DFT results

With HSE06 on r2SCAN+rVV10 geometries, we obtain for antipolar orthorhombic (Pbca) ZrO2 with Er on 6.25% of the cation sites and compensating vacancies on 1.56% of the O sites (clamped to the polar phase's (001) plane at 0% biaxial strain, in its own lowest orientation, one quasi-random Zr30Er2O63 cell) (remark: not checked against measurements; 4f levels left out) a calculated VBM–CBM gap (counting any defect levels) of 4.92 eV.